Relaxed structures from a DFT study of the reaction NiCp(NO)* → Ni(NO)* + (Cp)* on Si-terminated NiSi2(111) precovered with 5.2 CH3 per nm²

They can include metastable forms and reference structures, such as a clean host or a free molecule. Learned potentials proposed many of the starting structures, and made any amorphous part.

A slab (C6H18Ni36Si72), relaxed in rev-vdW-DF2 with the first 54 atoms held:
132
Lattice="11.5344 0 0 -5.7672 9.9891 0 0 0 30" pbc="T T F"
Si 0 2.22 6
Si 3.845 2.22 6
Si 7.69 2.22 6
Si -1.922 5.55 6
Si 1.922 5.55 6
Si 5.767 5.55 6
Si -3.845 8.879 6
Si 0 8.879 6
Si 3.845 8.879 6
Ni 1.922 1.11 6.785
Ni 5.767 1.11 6.785
Ni 9.612 1.11 6.785
Ni 0 4.44 6.785
Ni 3.845 4.44 6.785
Ni 7.69 4.44 6.785
Ni -1.922 7.769 6.785
Ni 1.922 7.769 6.785
Ni 5.767 7.769 6.785
Si 0 0 7.57
Si 3.845 0 7.57
Si 7.69 0 7.57
Si -1.922 3.33 7.57
Si 1.922 3.33 7.57
Si 5.767 3.33 7.57
Si -3.845 6.659 7.57
Si 0 6.659 7.57
Si 3.845 6.659 7.57
Si 1.922 1.11 9.139
Si 5.767 1.11 9.139
Si 9.612 1.11 9.139
Si 0 4.44 9.139
Si 3.845 4.44 9.139
Si 7.69 4.44 9.139
Si -1.922 7.769 9.139
Si 1.922 7.769 9.139
Si 5.767 7.769 9.139
Ni 0 0 9.924
Ni 3.845 0 9.924
Ni 7.69 0 9.924
Ni -1.922 3.33 9.924
Ni 1.922 3.33 9.924
Ni 5.767 3.33 9.924
Ni -3.845 6.659 9.924
Ni 0 6.659 9.924
Ni 3.845 6.659 9.924
Si 0 2.22 10.709
Si 3.845 2.22 10.709
Si 7.69 2.22 10.709
Si -1.922 5.55 10.709
Si 1.922 5.55 10.709
Si 5.767 5.55 10.709
Si -3.845 8.879 10.709
Si 0 8.879 10.709
Si 3.845 8.879 10.709
Si -1.892 3.312 12.286
Si 1.954 3.31 12.276
Si 5.798 3.312 12.288
Si -3.814 6.644 12.3
Si 0.026 6.638 12.287
Si 3.875 6.641 12.3
Si -5.733 9.974 12.291
Si -1.889 9.972 12.278
Si 1.954 9.97 12.289
Ni 0.04 2.204 13.037
Ni 3.878 2.197 13.027
Ni 7.718 2.195 13.038
Ni -1.89 5.529 13.05
Ni 1.948 5.524 13.037
Ni -3.803 8.873 13.044
Ni 0.031 8.862 13.031
Ni 5.796 5.527 13.058
Ni 3.878 8.864 13.054
Si 1.96 1.097 13.845
Si 5.8 1.091 13.822
Si 9.652 1.099 13.82
Si 0.033 4.418 13.846
Si 3.872 4.41 13.819
Si 7.724 4.414 13.827
Si -1.884 7.746 13.83
Si 1.948 7.745 13.797
Si 5.812 7.756 13.799
Si 0.066 2.185 15.45
Si 3.906 2.189 15.439
Si 7.74 2.178 15.479
Si -1.862 5.519 15.494
Si 1.967 5.526 15.48
Si 5.824 5.509 15.538
Si 0.055 8.847 15.476
Si -3.783 8.854 15.491
Si 3.905 8.851 15.539
Ni 1.974 7.744 16.039
Ni 5.832 7.737 16.043
Ni 1.995 1.089 16.119
Ni 5.812 1.074 16.078
Ni 9.678 1.09 16.078
Ni 0.058 4.395 16.122
Ni 3.883 4.402 16.073
Ni 7.754 4.394 16.086
Ni -1.862 7.745 16.088
Si -1.875 3.288 16.911
Si 1.988 3.3 16.903
Si 5.812 3.291 16.937
Si -3.783 6.627 16.933
Si 0.063 6.636 16.943
Si 3.896 6.633 16.923
Si -5.701 9.956 16.929
Si -1.85 9.954 16.922
Si 1.973 9.958 16.927
C 0.116 0.021 18.827
C 7.736 0.058 18.826
C 5.73 3.29 18.836
C -3.741 6.585 18.832
C 0.087 6.577 18.841
C 3.872 6.616 18.83
H 7.807 1.11 19.136
H -0.031 1.061 19.157
H 4.929 2.605 19.156
H 5.501 4.297 19.211
H 3.317 5.736 19.184
H -0.7 5.897 19.198
H -2.838 6.051 19.159
H 6.921 6.054 19.235
H 1.055 6.192 19.192
H 4.893 6.579 19.235
H 3.38 7.52 19.215
H -3.716 7.606 19.238
H 1.037 9.62 19.225
H -4.665 9.669 19.177
H 6.685 2.961 19.269
H -0.084 7.578 19.263
H 5.104 9.376 19.273
H 2.827 9.51 19.252
